Calculated properties

Q: What does r²SCAN+SOC give for Cs3La2YSe6 (C2/m)?
A: The magnitude of the valence-band spin splitting is 0.00 meV, the coefficient α of the SOC-induced valence-band spin splitting is 0.00 eV Å, the spin-splitting energy ΔE (CB) is 0.00 meV and the coefficient α of the linear-in-k spin splitting in the conduction band is 0.00 eV Å.

Q: What does r²SCAN+SOC give for Cs2SbH (Pnma, #62)?
A: The magnitude of the valence-band spin splitting is 0.00 meV, the coefficient α of the SOC-induced valence-band spin splitting is 0.00 eV Å, the spin-splitting energy ΔE (CB) is 0.00 meV and the coefficient α of the linear-in-k spin splitting in the conduction band is 0.00 eV Å.

Task: estimate the r²SCAN+SOC result for Tl2ZrI5Cl (I4mm, #107).
Answer: magnitude of the valence-band spin splitting 0.00 meV, coefficient α of the SOC-induced valence-band spin splitting 0.09 eV Å and spin-splitting energy ΔE (CB) 0.00 meV

Q: What does r²SCAN+SOC give for Li3LuI6 (C2)?
A: The magnitude of the valence-band spin splitting is 0.00 meV, the spin-splitting energy ΔE (CB) is 3 meV and the coefficient α of the linear-in-k spin splitting in the conduction band is 0.07 eV Å.

Task: estimate the r²SCAN+SOC result for LiGaCl4 (I-4).
Answer: magnitude of the valence-band spin splitting 0.00 meV, coefficient α of the SOC-induced valence-band spin splitting 0.06 eV Å and spin-splitting energy ΔE (CB) 0.00 meV

Q: What does r²SCAN+SOC give for K2TeCl4 (I4/mmm, #139)?
A: The magnitude of the valence-band spin splitting is 0.00 meV, the coefficient α of the SOC-induced valence-band spin splitting is 0.00 eV Å, the spin-splitting energy ΔE (CB) is 0.00 meV and the coefficient α of the linear-in-k spin splitting in the conduction band is 0.00 eV Å.

Q: What does r²SCAN+SOC give for YCuOS (P2_1, #4)?
A: The magnitude of the valence-band spin splitting is 0.00 meV, the coefficient α of the SOC-induced valence-band spin splitting is 0.08 eV Å and the spin-splitting energy ΔE (CB) is 0.00 meV.

Q: What does r²SCAN+SOC give for CuGaW2O8 (C2/c)?
A: The magnitude of the valence-band spin splitting is 0.00 meV, the coefficient α of the SOC-induced valence-band spin splitting is 0.00 eV Å, the spin-splitting energy ΔE (CB) is 0.00 meV and the coefficient α of the linear-in-k spin splitting in the conduction band is 0.00 eV Å.

Task: estimate the r²SCAN+SOC result for C13H10N2O8 (P-1, #2).
Answer: magnitude of the valence-band spin splitting 0.00 meV, coefficient α of the SOC-induced valence-band spin splitting 0.00 eV Å, spin-splitting energy ΔE (CB) 0.00 meV and coefficient α of the linear-in-k spin splitting in the conduction band 0.00 eV Å

Q: What does r²SCAN+SOC give for LiP2 (P2_1/c, #14)?
A: The magnitude of the valence-band spin splitting is 0.00 meV, the coefficient α of the SOC-induced valence-band spin splitting is 0.00 eV Å, the spin-splitting energy ΔE (CB) is 0.00 meV and the coefficient α of the linear-in-k spin splitting in the conduction band is 0.00 eV Å.

Task: estimate the r²SCAN+SOC result for FrScS2 (R-3m, #166).
Answer: magnitude of the valence-band spin splitting 0.00 meV, coefficient α of the SOC-induced valence-band spin splitting 0.00 eV Å, spin-splitting energy ΔE (CB) 0.00 meV and coefficient α of the linear-in-k spin splitting in the conduction band 0.00 eV Å

Q: What does r²SCAN+SOC give for K2Na3SiP3 (Pnma)?
A: The magnitude of the valence-band spin splitting is 0.00 meV, the coefficient α of the SOC-induced valence-band spin splitting is 0.00 eV Å, the spin-splitting energy ΔE (CB) is 0.00 meV and the coefficient α of the linear-in-k spin splitting in the conduction band is 0.00 eV Å.

Q: What does r²SCAN+SOC give for C2H8Cl6CuNZr (P2_1/c, #14)?
A: The magnitude of the valence-band spin splitting is 0.00 meV, the coefficient α of the SOC-induced valence-band spin splitting is 0.00 eV Å, the spin-splitting energy ΔE (CB) is 0.00 meV and the coefficient α of the linear-in-k spin splitting in the conduction band is 0.00 eV Å.

Q: What does r²SCAN+SOC give for CdAlSbS (R3m, #160)?
A: The magnitude of the valence-band spin splitting is 0.00 meV, the spin-splitting energy ΔE (CB) is 1 meV and the coefficient α of the linear-in-k spin splitting in the conduction band is 0.16 eV Å.

Task: estimate the r²SCAN+SOC result for FrCuThS3 (Cmcm, #63).
Answer: magnitude of the valence-band spin splitting 0.00 meV, coefficient α of the SOC-induced valence-band spin splitting 0.00 eV Å, spin-splitting energy ΔE (CB) 0.00 meV and coefficient α of the linear-in-k spin splitting in the conduction band 0.00 eV Å

Q: What does r²SCAN+SOC give for CdAl2Br8 (C2/m, #12)?
A: The magnitude of the valence-band spin splitting is 0.00 meV, the coefficient α of the SOC-induced valence-band spin splitting is 0.00 eV Å, the spin-splitting energy ΔE (CB) is 0.00 meV and the coefficient α of the linear-in-k spin splitting in the conduction band is 0.00 eV Å.

Task: estimate the r²SCAN+SOC result for Na3TaSeS3 (R3m).
Answer: magnitude of the valence-band spin splitting 0.00 meV, spin-splitting energy ΔE (CB) 4 meV and coefficient α of the linear-in-k spin splitting in the conduction band 0.08 eV Å

Q: What does r²SCAN+SOC give for C14H14OSe (P-1, #2)?
A: The magnitude of the valence-band spin splitting is 0.00 meV, the coefficient α of the SOC-induced valence-band spin splitting is 0.00 eV Å, the spin-splitting energy ΔE (CB) is 0.00 meV and the coefficient α of the linear-in-k spin splitting in the conduction band is 0.00 eV Å.

Task: estimate the r²SCAN+SOC result for KCdRhF6 (Imma).
Answer: magnitude of the valence-band spin splitting 0.00 meV, coefficient α of the SOC-induced valence-band spin splitting 0.00 eV Å, spin-splitting energy ΔE (CB) 0.00 meV and coefficient α of the linear-in-k spin splitting in the conduction band 0.00 eV Å

Task: estimate the r²SCAN+SOC result for LaBiSe3 (P2_1/m, #11).
Answer: magnitude of the valence-band spin splitting 0.00 meV, coefficient α of the SOC-induced valence-band spin splitting 0.00 eV Å, spin-splitting energy ΔE (CB) 0.00 meV and coefficient α of the linear-in-k spin splitting in the conduction band 0.00 eV Å

Task: estimate the r²SCAN+SOC result for C12H11Cl2HgNOS (P-1, #2).
Answer: magnitude of the valence-band spin splitting 0.00 meV, coefficient α of the SOC-induced valence-band spin splitting 0.00 eV Å, spin-splitting energy ΔE (CB) 0.00 meV and coefficient α of the linear-in-k spin splitting in the conduction band 0.00 eV Å

Task: estimate the r²SCAN+SOC result for Na4TlCl5 (Immm, #71).
Answer: magnitude of the valence-band spin splitting 0.00 meV, coefficient α of the SOC-induced valence-band spin splitting 0.00 eV Å, spin-splitting energy ΔE (CB) 0.00 meV and coefficient α of the linear-in-k spin splitting in the conduction band 0.00 eV Å

Q: What does r²SCAN+SOC give for ordered Cs0.5Na0.5ZnP (P-3m1, #164)?
A: The magnitude of the valence-band spin splitting is 0.00 meV, the coefficient α of the SOC-induced valence-band spin splitting is 0.00 eV Å, the spin-splitting energy ΔE (CB) is 0.00 meV and the coefficient α of the linear-in-k spin splitting in the conduction band is 0.00 eV Å.

Task: estimate the r²SCAN+SOC result for C14H21NO (P2_1, #4).
Answer: magnitude of the valence-band spin splitting 0.00 meV and spin-splitting energy ΔE (CB) 0.00 meV